DFT results

## CdHg3MgSe5 (R3m), at 1.5 GPa
PBE0-1/3 results
calculated direct band gap: 1.660 eV

## indium beta-alumina (InAl11O17), +2% biaxial strain in the (10-10) plane
mTASK results
calculated direct band gap: 5.776 eV